Calculated properties

| crystal | symmetry | method | net magnetic moment [μB per atom] |
|---|---|---|---|
| CuN4Ni14Zn5 | P4/m | r2SCAN | 0.0 |
| CaMoO4 | I41/amd | r2SCAN | 0.0 |
| SbSn2Te | R-3m | r²SCAN+rVV10 | 0.0 |
| BaSnSeS | P21/c | r²SCAN+rVV10 | 0.0 |
| F2Hg3O2 | P42/mbc | r2SCAN | 0.0 |
| Ba3Nb2O9 | Cm | r2SCAN | 0.0 |
| CdI2-type S2Si | - | optB86b-vdW | 0.0 |
| BiKNaS2 | P-1 | r²SCAN+rVV10 | 0.0 |
| ThNi2 | P6/mmm | r2SCAN | 0.0 |
| Be2CdS5Zn2 | P1 | r²SCAN+rVV10 | 0.0 |
| CeHfO4 | I41/a | r2SCAN | 0.0 |
| Te3Y | Cmcm | vdW-DF-cx | 0.0 |